{"formula": "bare Cu(111) surface", "case": "Cl atom (bonded to 3 Cu of the surface) of the adsorbed product of the step BCl3 → BCl2* + Cl*, adsorption density 1.14 nm⁻²", "xc": "r²SCAN ΔSCF on r²SCAN+rVV10 geometries", "remark": "its lab check passed, but had no case like this; the product may have lower forms", "Cl 2p3/2 core-level binding energy relative to E_F (calibrated against one experimental peak) [eV]": 198.36}
{"formula": "splitting of surface-bound Rh(CH2CHCH2)(CO)2 into surface-bound Rh(CH2CHCH)(CO)2 and H on the Al/Rh-terminated (110) face of RhAl already carrying 4.0 C2H5 adsorbates per square nanometer", "case": "A = 1.01 nm²", "xc": "optB88-vdW//rev-vdW-DF2", "remark": "the same calculation in rev-vdW-DF2 missed its lab check on clean surfaces' barriers; the barrier may be too high, as the path starts above the reactants' lowest state; the layer rearranges into a higher form than its reference, and a lower one may exist", "transition-state level on the energy profile, with the gas-phase reactant as zero [eV]": -0.66, "transition-state energy relative to that on the clean surface, both referenced to the gas phase [eV]": 1.04}
{"formula": "Hf0.5Zr0.5O2, polar orthorhombic phase (Pca21)", "case": "uniform switching with polar-spacer interchange, (011) film, ε_biax = -2%, one quasirandom Hf16Zr16O64 cell", "xc": "r²SCAN+rVV10", "average anion displacement relative to the cations [angstrom]": 0.593, "path-averaged effective charge of an anion [e]": -1.98}
{"formula": "Mo_i in amorphous La2Si2O7", "case": "charge state q = 0, arithmetic mean over cells", "xc": "r²SCAN+rVV10 on r²SCAN geometries", "remark": "not checked against measurements; a learned potential made the glass", "barrier for 10 Å migration out of its deepest site [eV]": 2.72}
{"formula": "ZnO", "case": "Re atom occupying a Zn lattice site, charge +2, spin 3/2, about Cs symmetry, nucleus: Zn with 4 O at 1.90 to 2.15 Å, 3.02 Å from the atom with the most spin", "xc": "PBEsol on HSE06 geometries", "remark": "another electronic state than HSE06's", "⁶⁷Zn quadrupolar coupling constant C_Q [MHz]": 36.5, "spin density integrated over the atom's Voronoi cell [electrons]": 0.017}
{"formula": "chlorinated monoclinic HfO2(-111), with 2.3 terminal Cl and 6.9 bridging Cl per nm²", "case": "recoil ejection of Cl from the surface, kick along the outward normal to the Cl atom, which has 3 Cl-Hf bonds to the surface and lies 0.47 Å below the highest atom, 1.31 nm² cell at 0 K, one trajectory after a recoil of 5.999 eV", "xc": "r²SCAN molecular dynamics", "remark": "the fragment may still share charge with the slab where its flight was stopped", "local moment μ_Cl (within atomic spheres, t = 9.34 fs) [Bohr magnetons]": 0.00, "local moment μ_Cl (within atomic spheres, t = 19.93 fs) [Bohr magnetons]": 0.00, "local moment μ_Cl (within atomic spheres, t = 32.05 fs) [Bohr magnetons]": 0.00, "local moment μ_Cl (within atomic spheres, t = 43.55 fs) [Bohr magnetons]": 0.00, "local moment μ_Cl (within atomic spheres, t = 59.26 fs) [Bohr magnetons]": 0.00, "local moment μ_Cl (within atomic spheres, t = 76.92 fs) [Bohr magnetons]": 0.00}
{"formula": "amorphous mixed oxide of indium, gallium and zinc in the atomic proportions 1:3:2", "case": "O atom (bonded to 1 Ga and 3 Zn; 2.83 Å from the defect) at an O vacancy holding one H (charge -1; as H on metal; the missing O was bonded to 2 Ga and 2 Zn; nearest metals Ga at 1.8 Å, Zn at 2.2 Å, Ga at 2.4 Å, Zn at 3.3 Å and Ga at 3.6 Å)", "xc": "r2SCAN", "remark": "not checked against measurements; a learned potential made the glass; metals trap two of the electrons, and in HSE06 such forms are almost never as stable as charge +1; without the cell's charged background, about 0.2 eV higher per unit of positive charge; with the core hole its sign may differ", "O 1s binding energy shift without final-state effects, relative to the O average in the defect-free film [eV]": 0.20, "initial-state contribution to the O 1s binding energy shift, referenced to the same atom with no defect present [eV]": -0.09}
{"formula": "Si(100)-2×1 with the dangling bond of every dimer atom saturated by one F", "case": "etch step (*Si)2(*SiF)SiF + HF(g) → (*Si)2SiF2 + *SiHF (HF breaking the Si-Si dimer bond; biaxially strained by +2%), in-plane cell area of 1.23 nm²", "xc": "r²SCAN+rVV10", "remark": "this method missed its lab check on barriers", "energy barrier from the adsorbed reactants to the transition state [eV]": 1.54}
{"formula": "initially bare rutile SnO2(110), after replacing 7.0 O per nm² by S", "case": "cell area 1.29 nm²", "xc": "RPBE//r²SCAN+rVV10", "remark": "sensitive to the slab's thickness", "vacuum level shift relative to the unmodified surface, referenced to the electrostatic potential deep in the slab [eV]": -0.43}
{"formula": "amorphous In-Ga oxide (In:Ga = 2:1)", "case": "O vacancy (charge +1; the missing O was bonded to 2 In and 2 Ga; nearest metals Ga at 1.8 Å, In at 2.5 Å, Ga at 2.6 Å, In at 2.8 Å and Ga at 3.4 Å)", "xc": "HSE06", "remark": "not checked against measurements; a learned potential made the glass; it may ionize in a larger cell", "energy measured from the midpoint of the two neighbouring charge states' energies (never thermodynamically stable if positive) [eV]": 1.91}
{"formula": "CHCN* → CH* + CN* on Al/Ru-terminated RuAl(110)", "xc": "RPBE//rev-vdW-DF2", "remark": "not checked against measurements", "energy of reaction with all species adsorbed separately [eV]": -0.83}
{"formula": "the reactant complex of the gas-phase ligand exchange Sn(N(CH3)2)4 + SiH2Cl2 → Sn(N(CH3)2)3Cl + SiH2ClN(CH3)2", "case": "singlet", "xc": "ωB97X-D3(BJ)", "r_Sn–N (bond cleaved in the reaction) [angstrom]": 2.05, "Mayer bond order for the tin–nitrogen bond that undergoes cleavage in the reaction": 0.75, "r_Si–Cl (bond cleaved in the reaction) [angstrom]": 2.14, "Mayer bond order for the silicon–chlorine bond that undergoes cleavage in the reaction": 0.97, "Sn-Cl internuclear distance for the bond formed in going from reactants to products [angstrom]": 4.71, "Sn–Cl Mayer BO (bond made in the reaction)": 0.00}
{"formula": "monoclinic ZrO2", "sg": "P21/c", "case": "C on O's site next to Cl on O's site, charge 0, spin 1/2, on the O site with 4 Zr at a mean 2.21 Å and the O site with 3 Zr at a mean 2.09 Å, about C1 symmetry, nucleus: Zr with 6 O at 2.07 to 2.36 Å and 1 C at 2.21 Å, 2.21 Å from the atom with the most spin", "xc": "r²SCAN on HSE06 geometries", "remark": "this charge is never the stable one; the isotropic part is numerically unsure by about 3 MHz; the isotropic part lacks core polarization; in a test radical the isotropic part was over 25% off the all-electron value", "a_iso(⁹¹Zr) [MHz]": -105}
{"formula": "slab of hexagonal wurtzite Al0.75Y0.25N(0001) in contact on both sides with the (0001) surface of short-circuited hafnium electrodes", "case": "monodomain ordered-alloy slab of 8 cation planes, minority cations forming zigzag chains, hcp Hf strained to be commensurate with the slab", "xc": "PBEsol on r²SCAN+rVV10 geometries", "remark": "not checked against measurements; the electrode is strained by up to 5.0%; an interface reacted; a band edge may be pinned at the Fermi level", "electric field across the film thickness (negative when opposing the polarisation) [MV/cm]": 3.0}
{"formula": "second transition state in the aqueous cleavage of the Si-O bond of Si(CH3)2(OH)-OSi(OH)3 (a cluster model of a low-k organosilicate) by OH⁻ with N(CH3)4⁺", "case": "3 further explicit waters, etchant at 1 mol/L, its parts already together, associative path; at this point: Si-O breaks", "xc": "B3LYP-D4/C-PCM", "d(Si–O) for the bond to the leaving group [angstrom]": 2.382, "magnitude of the imaginary vibrational frequency [cm⁻¹]": 114}
{"formula": "lithium- and tantalum-codoped wurtzite GaN, with 16.7% and 16.7% of cation sites occupied, respectively", "case": "cell and ions relaxed to zero stress, single Ga32Li8Ta8N48 SQS cell", "xc": "r²SCAN+rVV10", "remark": "not checked against measurements", "ε_⊥^S (static, E ⊥ c)": 12.20, "ε_33^S (static)": 16.77}
{"formula": "TiN(001)–monoclinic HfO2(010)–TiN(001) sandwich structure", "case": "Si on Hf's site (3.1 Å into the monoclinic HfO2(010) from the electrode's outer plane; nearest its centre are Si at 0.0 Å, O at 1.6 Å and O at 1.6 Å) in a stack", "xc": "PBEsol on r²SCAN geometries", "remark": "atoms' shifts narrowly missed their lab check; one small model of the interface; the stack has a lower, rebuilt form; includes a wider rearrangement of the stack", "defect-induced O 1s XPS binding energy shift in the initial-state approximation for the one atom of the higher-valued of 2 types located 3.4 Å from the center of the defect [eV]": 0.37, "Ti 2p ΔBE due to the defect (initial state, single atom, r = 3.5 Å from the defect centre) [eV]": -0.08, "Hf 4f ΔBE due to the defect (initial state, single atom, r = 3.5 Å from the defect centre) [eV]": 0.29}
{"formula": "4H-SiC", "sg": "No. 186", "case": "Cl atom occupying a C lattice site complexed with a missing C atom, 4H polytype, charge +3, on the C site with 4 Si at 1.89 Å and the C site with 4 Si at 1.88 to 1.90 Å, atom: Si with 2 C at 1.91 Å and 1 Si at 2.33 Å, 1.4 Å from the defect", "xc": "r2SCAN", "remark": "the vacancy's electrons may be shared out unevenly", "net Bader charge on Si in the ground state [e]": 1.14, "Si Bader charge variation ΔQ with respect to the perfect lattice [e]": -1.59}
{"formula": "amorphous mixed oxide of indium, gallium and zinc in the atomic proportions 1:3:6", "case": "O atom (bonded to 2 Ga and 1 Zn; 3.27 Å from the defect) at an O vacancy (charge +2; the missing O was bonded to 1 Ga and 3 Zn; nearest metals Zn at 2.2 Å, Ga at 2.3 Å, Zn at 2.5 Å, Zn at 2.6 Å and Ga at 3.1 Å)", "xc": "LAK on r²SCAN geometries", "remark": "such values missed their lab check; a learned potential made the glass; includes a lasting rearrangement of the glass", "¹⁷O quadrupole coupling constant (C_Q) [MHz]": 4.27}
{"formula": "gaseous W(C2H4)(CO)4", "case": "name: tetracarbonyl(ethylene)tungsten", "xc": "binary-encounter-Bethe (BEB) theory on G0W0 levels//ωB97X-D3(BJ)", "remark": "not checked against measurements", "total electron ionization cross section at 8 eV [Å²]": 0.0507, "total electron ionization cross section at 10 eV [Å²]": 1.05, "total electron ionization cross section at 12 eV [Å²]": 2.17, "total electron ionization cross section at 15 eV [Å²]": 3.93, "total electron ionization cross section at 20 eV [Å²]": 8.59, "total electron ionization cross section at 30 eV [Å²]": 15.9}
{"formula": "barium-doped ZrO2, antipolar orthorhombic phase (Pbca), 6.25% of cation sites doped, 3.12% of oxygen sites vacant as compensation", "case": "epitaxially strained to the (111) plane of the polar phase at +2% biaxial strain, in its own lowest-energy orientation, single Zr30Ba2O62 SQS", "xc": "LDA", "remark": "not checked against measurements", "shortest lattice parameter of the pseudocubic cell [angstrom]": 5.028, "intermediate-length cell edge in the pseudocubic setting [angstrom]": 5.136, "largest of the three pseudocubic cell lengths [angstrom]": 5.294}
{"formula": "pristine Ru(0001)", "case": "band of the Ru-F stretch of F bonded to Ru and W (mixed with the skeletal bend at W bonded to five F and three Ru; one mode per cell) at the reacting site before the step WF5* → WF4* + F* (earlier: WF6 dissociates at its bond to F), simulation cell of 1.0 nm²", "xc": "r²SCAN+rVV10", "remark": "such values missed their lab check in r2SCAN+rVV10", "harmonic vibrational frequency [cm⁻¹]": 321}
{"formula": "AlMe2(OiPr) adsorbed on bare β-Ga2O3(010)", "case": "coverage 0.73 × 10¹⁴ cm⁻², molecular state", "xc": "r²SCAN+rVV10", "remark": "the surface is metastable, as it has a lower form; at best metastable, as a reacted form is lower in r2SCAN+rVV10", "distortion energy of the surface on adsorption [eV]": 1.88, "ΔE_def of the adsorbate [eV]": 3.52, "interaction energy between the deformed adsorbate and the deformed surface [eV]": -9.73, "nonlocal vdW term of the adsorption energy [eV]": -0.58}
{"formula": "clean hexagonal La2O3(0001)", "case": "F atom (bonded to Mo, and to 2 La of the surface; one of 2 alike) of intact adsorbed MoF6, adsorption density 0.83 nm⁻²", "xc": "PBEsol ΔSCF on r²SCAN+rVV10 geometries", "remark": "its lab check passed, but had no case like this; partly dissociated, with a bond stretched by over 18%; at best metastable, as a reacted form is lower; a bond of the surface opens; a little less sure, as it converged slowly", "F 1s BE (vs. E_vac of the adsorbate-free surface, one-point calibration to experiment) [eV]": 689.07}
{"formula": "Pca2₁ Hf0.5Zr0.5O2 with La on 6.25% and W on 3.12% of the cation sites", "case": "cell and ions relaxed to zero stress, single Zr15Hf14La2WO64 SQS cell", "xc": "LDA", "remark": "not checked against measurements", "B_H [GPa]": 217, "isotropic aggregate shear modulus, (G_V + G_R)/2 [GPa]": 104}
{"formula": "vitreous ZrSiO4", "case": "one Ne atom", "xc": "PBE0-D3(BJ) on r²SCAN+rVV10 geometries", "remark": "not checked against measurements; a learned potential made the glass", "median permeation activation energy E_P (5 cells, maximum along the most favorable pathway through the glass, measured from the free gas) [eV]": 1.25, "migration barrier from the lowest-energy site to the highest saddle point on the most favorable path through the glass, median across 5 simulation cells [eV]": 1.20}
{"formula": "the second transition state in the aqueous cleavage of the Ge-Ge bond of Ge(GeH3)(OH)2-GeH3 (a cluster model of germanium) by water", "case": "4 further explicit waters, in pure water, associative path; at this point: Ge-Ge breaks", "xc": "ωB97M-V/SMD//B3LYP-D4", "Ge–Ge(leaving group) Wiberg bond index": 0.18, "IAO partial charge of the central Ge [e]": 1.29, "intrinsic atomic orbital (IAO) charge of the departing germanium [e]": -0.38}
{"formula": "α-cristobalite SiO2(101) with a single-silanol density of 4.9 nm⁻²", "case": "band of the Si-O stretch of OH bonded to Ru and Si (one mode per cell) at the reacting site after the step O-Ru(C5H5)* + H2O → O-Ru(OH)* + CpH (earlier: RuCp2 binds at O-H and loses Cp as CpH), simulation cell of 1.6 nm²", "xc": "rev-vdW-DF2", "remark": "such values missed their lab check in r2SCAN+rVV10; the product may have lower forms", "harmonic vibrational frequency [cm⁻¹]": 812}
{"formula": "InP", "case": "C atom occupying a P lattice site complexed with a Si atom occupying an In lattice site, minimum-energy configuration at every charge state", "xc": "HSE06", "minimum principal component of the elastic dipole tensor for q = 0 (positive = expansive) [eV]": -20.5, "middle principal value of the elastic dipole tensor P_ij at q = 0 (positive = expands the crystal) [eV]": -17.5, "maximum eigenvalue of the elastic dipole tensor P_ij for q = 0 (positive = expansive) [eV]": -17.5}
{"formula": "1T-HfS2", "sg": "No. 164", "case": "Ba atom occupying a Hf lattice site", "xc": "r²SCAN+rVV10", "nearest-neighbour distance d_NN of Ba (neighbour: S), charge -2 [angstrom]": 2.86, "off-center distance of the Ba dopant, charge state -2 [angstrom]": 0.14}
{"formula": "trigonal Pd2Al3", "sg": "No. 164", "case": "freestanding nanowire (growth direction [10-10], diameter 0.44 nm), Al4Pd3 per period, 7 atoms in total", "xc": "r2SCAN", "remark": "not checked against measurements; partly reconstructed from the ideal cut; magnetic here, unlike the bulk, perhaps spuriously", "energy per atom relative to the bulk crystal at 0 K (excess atoms referenced to Pd metal) [eV/atom]": 1.417, "nominal-area surface energy γ (0 K, excess atoms at the chemical potential of bulk Pd metal) [J m-2]": 1.57}
{"formula": "amorphous mixed oxide of indium, gallium and zinc in the atomic proportions 2:1:2", "case": "O atom (neighbours Zn at 1.90 Å (which has 3 O), Zn at 1.99 Å (4 O), Zn at 2.03 Å (5 O), In at 2.40 Å (5 O); 2.14 Å from the defect) at an O vacancy with one H 3.8 Å away (charge 0; as H on metal; the missing O was bonded to 2 In and 1 Zn; the metals nearest to the vacant site are Zn at 1.6 Å, Ga at 1.8 Å, Zn at 2.2 Å, Zn at 3.1 Å and In at 3.1 Å)", "xc": "r2SCAN", "remark": "not checked against measurements; a learned potential made the glass; this form is never the stable one in HSE06", "¹⁷O a_iso [MHz]": -30.5, "smallest-magnitude ¹⁷O A-tensor principal component [MHz]": -19.2, "intermediate-magnitude principal value of the ¹⁷O hyperfine tensor [MHz]": -19.3, "¹⁷O hyperfine principal value (largest in magnitude) [MHz]": -53.1}